compound	case	method	remark	segregation energy from a substitutional site in bulk IrAl (negative if bound) [eV]
Ni substituting for Al at the Σ5 (310)[001] symmetric tilt grain boundary in CsCl-type IrAl	substituting on the most compressed Al site, one solute atom per 0.85 nm²	r²SCAN	not checked against measurements	0.59